| Crystal | Symmetry | System | Functional | Remark | Result |
|---|---|---|---|---|---|
| Ta4GaTe3SeS4 | R3m | - | HSE06 | - | volume 23.7 Å³ per atom |
| Ag5Al | P-3m1 | (10-10) surface, 10.0 Å film | rev-vdW-DF2 | - | work function 4.46 eV |
| TlRuOCl4 | - | neutral V_{Cl} in a sheet, cell size N_atoms = 28 | PBEsol | - | density of states within about 0.4 eV of the Fermi level 0.454 states/eV per atom |
| CuMg7Si4 | P-1 | closely spaced impurity pair | mBEEF | - | density of states within about 0.4 eV of the Fermi level 0.243 states/eV per atom |
| NiScMg | P31m | Cu_{Ni} (9-fold site), substituted fraction x = 1/9 | LDA | - | density of states within about 0.4 eV of the Fermi level 0.870 states/eV per atom |
| MoW3S5Te3 | Pm | neutral V_{S} (site 2 of 5), cell size N_atoms = 24 | r2SCAN+rVV10 | - | calculated gap between filled and empty levels 0.000 eV |
| PtSrGe | P213 | (001) surface plane, 13.2 Å slab | PBEsol | - | surface energy 1.10 J/m² |
| InSbTe2 | - | sheet | r²SCAN | doubtful | density of states within about 0.4 eV of the Fermi level 0.288 states/eV per atom |